Computed values

We ran DFT-r2SCAN on In3Al2As5 in R3m (on the lattice of In3Al2Sb5) and found that its mean distance to the nearest neighbour is 2.714 Å and its mean distance from the As site to its 4 nearest neighbours is 2.775 Å.